Simulation summary

CoScO3 perovskite | DFT-r2SCAN | bulk modulus 239 GPa